DFT results

| Compound | Symmetry | System | Theory | Remark | Result |
|---|---|---|---|---|---|
| threefold oxygen vacancy next to the dopant in Mg-doped ZrO2 at Δμ(O) = −4.5 eV | - | - | VASP (HSE06 single points, Freysoldt) | - | thermal trap depth (1st electron) 0.984 eV; optical trap depth of the first electron 1.96 eV; effective U 0.697 eV; binding energy E_bind 1.62 eV |
| Al2O3: the α-Al2O3(0001) surface with 2 Al and 2 F added, and 1 O removed, structure a352d9 | - | - | Our DFT code (PBEsol) | - | energy relative to the starting structure 0.00 eV |
| aluminum-doped GeO2 with a dopant concentration of 10^17.5 cm⁻³, grown at 1000 °C with anion share 1 and a hydrogen partial pressure of 10^0 bar | - | - | VASP (PBEsol with hybrid band edges) | hydrogen from H2 or its compound with the anion, whichever gives it the lower chemical potential | Fermi level position at 300 K 0.565 eV; acceptor depth 0.313 eV; compensating charge density (log10 of the value in cm⁻³) 17.5; μ − μ_sat -0.592 eV |
| (101) VS surface | Pmmn, orthorhombic | - | r2SCAN+rVV10 | - | surface formation energy 0.95 J m-2 |
| HgSO4 | Pmn21, orthorhombic | - | HSE06+D3 | - | magnetic moment 0.00 μB/atom |
| GaAs, doped with 10^20.58 cm⁻³ Be, grown at 900 °C with anion share 0.6 | - | - | Our DFT code (r2SCAN) | - | acceptor depth 0.0202 eV; log10 of the solubility limit in cm⁻³ 20.77 |
| BaSiAs2 | C2/m, monoclinic | - | hybrid DFT (HSE06) | - | computed direct band gap 1.94 eV |
| Pd deposited on −2%-strained Pd(100) at 530 K and 0.5 ML/s | - | - | PBE hop and exchange barriers with kinetic Monte Carlo | - | atoms incorporated in the seed via site exchange 0.0 % |
| Na3POS3 | R3m | - | DFT (r2SCAN) | - | formation energy per atom -1.38 eV/atom |
| Si:In (N_In = 10^17.25 cm⁻³, T_growth = 1160 °C) | - | - | VASP (PBEsol with hybrid band edges) | - | log₁₀ of the hole density in cm⁻³ 17.05; compensating charge density (log10 of the value in cm⁻³) 12.73; log10 of the solubility limit in cm⁻³ 17.52 |
| InP: the InP(110) surface with 2 O and 2 H added, and 3 In removed, structure 8d0389 | - | - | Our DFT code (PBEsol) | - | energy relative to the starting structure -0.25 eV |
| NiTbSi3 | Cmmm, orthorhombic | H interstitial (H_i) | DFT (r2SCAN) | 4f moments left out | H binding energy (one added atom) -0.24 eV; ΔV on adding one H atom 0.8 Å³; net cell magnetic moment change ΔM for one added H atom 0.00 μB |